DFT results

- Ba4PbBr10 in I4/m: GLLB-SC (remark: doubtful) directionally averaged hole effective mass (harmonic mean) 1.136 mₑ
- ordered In0.8Al0.2P0.8As0.2 in R3m, +2% biaxial strain in the (11-20) plane: r2SCAN+rVV10 directionally averaged hole effective mass (harmonic mean) 0.177 mₑ
- CdSe in R-3m, on the lattice of CdTe: rev-vdW-DF2 directionally averaged hole effective mass (harmonic mean) 0.981 mₑ, Hill shear modulus 4.95 GPa, Hill Young's modulus EH 11.64 GPa, C11 40.25 GPa, C12 12.05 GPa; vs measured: unstrained CdSe (P63mc): hole mass 0.6 m_e, shear modulus 15 GPa (polycrystal, 298 K), Young's modulus 50 GPa
- C7H5Br2NO2 in P-1, +2% uniaxial strain along [010]: r2SCAN+D3(BJ) directionally averaged hole effective mass (harmonic mean) 2.740 mₑ, total energy per atom referenced to zero strain 0.353 meV per atom, σ (uniaxial, tension positive) 0.453 GPa
- C6H12N2S4 in P-1, at 1 GPa: HISS (remark: doubtful) directionally averaged hole effective mass (harmonic mean) 1.705 mₑ
- CuPS3 in P42/mnm, at 1 GPa: GAM directionally averaged hole effective mass (harmonic mean) 1.519 mₑ
- Cl4Cs2I2Sn in I4/mmm: PBEsol directionally averaged hole effective mass (harmonic mean) 1.049 mₑ, Hill shear modulus 5.31 GPa, Hill Young's modulus EH 13.75 GPa, C11 20.53 GPa, C12 7.29 GPa
- ordered Si0.5Ge0.5S2 in I-4, -2% biaxial strain in the (100) plane: HSE06 (remark: doubtful) directionally averaged hole effective mass (harmonic mean) 1.112 mₑ
- ordered K0.5Na0.5NbO3 in Cm: WC (remark: doubtful) directionally averaged hole effective mass (harmonic mean) 1.540 mₑ
- Cu2Lu2PbS6Sr in Amm2, -1.5% uniaxial strain along [100]: PBEsol directionally averaged hole effective mass (harmonic mean) 1.130 mₑ, total energy per atom referenced to zero strain 1.608 meV per atom, σ (uniaxial, tension positive) -1.712 GPa
- MgZrO3 in P4mm, on the lattice of MgTiO3: PBEsol (remark: doubtful) directionally averaged hole effective mass (harmonic mean) 1.308 mₑ
- C24H28N2O4 in C2/c, at 2 GPa: r2SCAN+rVV10 directionally averaged hole effective mass (harmonic mean) 2.425 mₑ